DFT results

Calculations on MoCl5 adsorbed on a full inhibitor layer of (dimethylamino)dimethyl(octyl)silane (bound by SiMe2(nOct)(NMe2) + H* → SiC10H23* + C2H7N; 2.7 per nm²), less one molecule per cell, on OH-terminated amorphous Al₂O₃ (7.2 OH nm⁻²) (1.11 nm² supercell) with rev-vdW-DF2//r²SCAN+rVV10 (remark: not checked against measurements; energies may be too low, as the slab itself rearranged; it binds more strongly between the inhibitors; one patch of a glass that a learned potential made; the slab has a lower form) yield a molecular adsorption energy (negative if bound) of -0.75 eV. With ωB97M-V//r²SCAN+rVV10, we obtain for H2O adsorbed on a full inhibitor layer of acetylacetone (enol) (bound by Hacac + OH* → C5H7O2* + H2O; 2.0 per nm²) on amorphous TiO2 with 4.1 OH per nm² (1.46 nm² cell) (remark: r2SCAN+rVV10 missed its lab check on layers' densities and losses; one patch of a glass that a learned potential made) a molecular adsorption energy (negative if bound) of -0.62 eV. Calculations on tricarbonyl(trimethylenemethane)ruthenium adsorbed on a full inhibitor layer of methanethiol (bound by MeSH → CH3S* + ½ H2; 6.3 per nm²), less one molecule per cell, on bare Ru(0001) (1.57 nm² cell) with r²SCAN+rVV10 (remark: not checked against measurements) yield a molecular adsorption energy (negative if bound) of -0.62 eV. Calculations on (cyclopentadienyl)trimethoxohafnium adsorbed on AlN(0001) surface terminated by NH₂ on three quarters of the top Al and by NH₃ on the remaining quarter (1.00 nm² supercell) with HSE06-D3(BJ)//r²SCAN+rVV10 (remark: not checked against measurements; the polar slab has an unscreened field) yield a molecular adsorption energy (negative if bound) of -0.80 eV. Calculations on H2 adsorbed on a full inhibitor layer of bis(dimethylamino)dimethylsilane (bound by SiMe2(NMe2)2 → SiC4H12N* + C2H6N*; 1.1 per nm²) on clean TiN(100) (1.78 nm² supercell) with optB88-vdW//r²SCAN+rVV10 (remark: r2SCAN+rVV10 missed its lab check on layers' densities and losses) yield a molecular adsorption energy (negative if bound) of -0.02 eV. With ωB97M-V//r²SCAN+rVV10, we obtain for tricarbonyl(1,3-cyclohexadiene)ruthenium adsorbed on β-phase Si₃N₄(0001) covered by 6.0 OH and 6.0 NH per nm² (1.50 nm² supercell) (remark: not checked against measurements; the slab has a lower form) a molecular adsorption energy (negative if bound) of -0.71 eV. With HSE06-D3(BJ)//r²SCAN+rVV10, we obtain for methoxo(methyl)bis(methylcyclopentadienyl)hafnium adsorbed on OH-terminated amorphous SiO₂ (4.1 OH nm⁻²) (1.45 nm² supercell) (remark: not checked against measurements; one patch of a glass that a learned potential made; the reference surface relaxed to a lower form; the slab has a lower form) a molecular adsorption energy (negative if bound) of -1.70 eV. Calculations on HfCl4 adsorbed on Cu₂O(100) with 5.6 bridging OH/nm² (model of native copper oxide) (1.43 nm² supercell) with HSE06-D3(BJ)//r²SCAN+rVV10 (remark: not checked against measurements) yield a molecular adsorption energy (negative if bound) of -1.92 eV.